Nb3In [Pm-3n], +1% biaxial strain in the (110) plane, other dimensions held | HSE06 | average DOS within approximately ±0.2 eV of the Fermi level 1.251 states/eV per atom | strain energy E_s 3.451 meV atom⁻¹ | ⟨σ_∥⟩ (tension positive) 2.986 GPa
PdAg3 [Pm-3m, #221] | PBEsol+SOC (remark: doubtful) | average DOS within approximately ±0.2 eV of the Fermi level 0.281 states/eV per atom
La2PtAl3 [R-3m, #166], at 0.5 GPa | HSE06 | average DOS within approximately ±0.2 eV of the Fermi level 0.430 states/eV per atom
Re5Ga [Cmmm, #65], under biaxial strain of -3% in the (100) plane | MS-PBEl | average DOS within approximately ±0.2 eV of the Fermi level 0.909 states/eV per atom
Ca3InO [Pm-3m, #221] | PBEsol+SOC | average DOS within approximately ±0.2 eV of the Fermi level 0.693 states/eV per atom
LaFe2Si2 [I4/mmm] | HSE06 | average DOS within approximately ±0.2 eV of the Fermi level 0.278 states/eV per atom
Ni5AuSn2 [Amm2, #38] | rSCAN | average DOS within approximately ±0.2 eV of the Fermi level 0.577 states/eV per atom
Ti3W5 [Im-3m, #229] | vdW-DF2 | average DOS within approximately ±0.2 eV of the Fermi level 1.428 states/eV per atom
AgAl [P2/m, #10] | PBEsol | average DOS within approximately ±0.2 eV of the Fermi level 0.339 states/eV per atom | direction-averaged ω_p 7.183 eV | directionally averaged resistivity–mean free path product 9.708 10⁻¹⁶ Ω m²
Y2TeSe3 [P-4m2] | WC | average DOS within approximately ±0.2 eV of the Fermi level 0.165 states/eV per atom
Zr3Bi2 [R-3m, #166], lattice parameters set to Ti3Bi2 values | r2SCAN+rVV10 | average DOS within approximately ±0.2 eV of the Fermi level 0.440 states/eV per atom
Au3Ni [P63/mmc, #194] | HSE06 | average DOS within approximately ±0.2 eV of the Fermi level 0.331 states/eV per atom